Calculated properties

DFT-PBEsol gives the band of the umbrella of CH3 bonded to N (3 modes per cell) at the reacting site after the step N-H* + Hf(NEtMe)4 → N-Hf(NEtMe)3* + HNEtMe on Si(100)-(2×1), with one NH2 and one H on each dimer, and every NH2 on the same side of the row (1.2 nm² cell) (remark: not checked against measurements; the product may have lower forms; rough, from few k-points) a per-cell infrared absorption intensity summed over x and y in the surface plane of 14 km/mol. r²SCAN+rVV10 gives sphalerite-structure Al0.75Sc0.25N:(Mg,Si) with 8.33 at.% Mg and 8.33 at.% Si relative to all cations (fully relaxed Al28Sc12Si4Mg4N48 supercell, one special quasi-random structure) (remark: not checked against measurements) a lattice constant a of 4.498 Å. DFT-HSE06 predicts that interstitial F in amorphous In-Ga oxide (In:Ga = 2:1) (mean over 4 sites with 3 In around the defect's anion) (remark: a learned potential made the glass; not checked against measurements; a lower hop is often missed; one hop doesn't show how mobile it is) has a minimum F jump barrier, charge state -1 of 0.98 eV. r²SCAN molecular dynamics gives a lattice B atom given an initial recoil energy in BN (h-BN structure, bonded to 3 N, 192-atom cell, 0 K, r2SCAN+rVV10 lattice parameters, PKA direction [-0.46 -0.54 1 -0.4] in four-index notation, 46° off-bond, 1.0 Å impact parameter on the N atom 1.0 Å ahead, individual trajectory, recoil energy 24.8 eV) a PKA displacement magnitude Δr(t = 2.14 fs) of 0.44 Å, a PKA displacement magnitude Δr(t = 3.22 fs) of 0.64 Å, a PKA displacement magnitude Δr(t = 4.95 fs) of 0.94 Å, a PKA displacement magnitude Δr(t = 6.88 fs) of 1.24 Å, a PKA displacement magnitude Δr(t = 10.43 fs) of 1.73 Å and a PKA displacement magnitude Δr(t = 15.55 fs) of 2.31 Å.